Simulation summary

Task: estimate the r2SCAN+rVV10 result for I4/mmm TiGa3(001) on Fm-3m HoN(100) (remark: this method failed a lab check: work of separation).
Answer: ideal work of separation 1.45 J/m²

Task: estimate the r2SCAN+rVV10 result for R-3m Sr2NI(0001) on Fd-3m Ge(100).
Answer: ideal work of separation 0.375 J/m², shortest distance across the interface 2.83 Å and interface dipole potential -0.459 eV

Task: estimate the r2SCAN+rVV10 result for the SiO2(001) [P41212]/hexagonal GaN(10-10) interface.
Answer: ideal work of separation 0.611 J/m², shortest distance across the interface 1.76 Å and interface dipole potential 0.504 eV

Task: estimate the r2SCAN+rVV10 result for the tetragonal Nb5Si3(110)/α-AlAsO4(01-12) interface (remark: this method failed a lab check: work of separation).
Answer: ideal work of separation 2.72 J/m²

Q: What does r2SCAN+rVV10 give for Fm-3m MgSe(100) on P21/c Ba2Bi2O5(100)?
A: The ideal work of separation is 0.635 J/m², the shortest distance across the interface is 1.95 Å and the interface dipole potential is 0.882 eV.

Q: What does r2SCAN+rVV10 give for P4/mmm TiAl(101) on Pca21 ZrO2(210) (remark: this method failed a lab check: work of separation)?
A: The ideal work of separation is 1.84 J/m².

Q: What does r2SCAN+rVV10 give for the bcc Ta(110)/fcc Pd(111) interface?
A: The ideal work of separation is 5.57 J/m², the shortest distance across the interface is 2.45 Å and the work function difference (film minus the substrate) is -0.431 eV.

Q: What does r2SCAN+rVV10 give for the cubic Co2MnGa(100)/hexagonal BeO(10-10) interface (remark: this method failed a lab check: work of separation)?
A: The ideal work of separation is 1.33 J/m².

Task: estimate the r2SCAN+rVV10 result for the tetragonal BaCu2O2(001)/orthorhombic BaTiO3(100) interface.
Answer: ideal work of separation 2.59 J/m², shortest distance across the interface 1.87 Å and interface dipole potential -2.25 eV

Task: estimate the r2SCAN+rVV10 result for Imma Ca3GeO(100) on I-42d AgAlTe2(101).
Answer: ideal work of separation 1.27 J/m², shortest distance across the interface 2.47 Å and interface dipole potential -1.95 eV

Q: What does r2SCAN+rVV10 give for Fd-3m LaPt2(111) on Fm-3m Ag(111)?
A: The ideal work of separation is 2.21 J/m², the shortest distance across the interface is 2.80 Å and the work function difference (film minus the substrate) is -1.11 eV.

Task: estimate the r2SCAN+rVV10 result for CuZn(110)/VN(001).
Answer: ideal work of separation 1.55 J/m², effective work of adhesion min(W_sep, 2γ_metal) 1.55 J/m², contact angle 92.3 degrees and interlayer distance at the interface 2.24 Å

Q: What does r2SCAN+rVV10 give for W(110) on Nb2O5(111) (B-type pentoxide structure) (remark: this method failed a lab check: a work of adhesion's change between two substrates)?
A: The ideal work of separation is 2.03 J/m², the effective work of adhesion min(W_sep, 2γ_metal) is 2.03 J/m² and the contact angle is 119 degrees.

Q: What does r2SCAN+rVV10 give for R-3m KHoS2(10-14) on I-42d AgInSe2(110)?
A: The ideal work of separation is 0.539 J/m², the shortest distance across the interface is 2.54 Å and the interface dipole potential is -1.63 eV.

Task: estimate the r2SCAN+rVV10 result for the trigonal Pr2O2S(0001)/cubic CeO2(111) interface.
Answer: ideal work of separation 2.00 J/m², shortest distance across the interface 2.41 Å and interface dipole potential -0.594 eV

Q: What does r2SCAN+rVV10 give for Pm-3m SrTl(100) on Fm-3m Cu(100)?
A: The ideal work of separation is 2.04 J/m², the shortest distance across the interface is 2.54 Å and the work function difference (film minus the substrate) is -0.586 eV.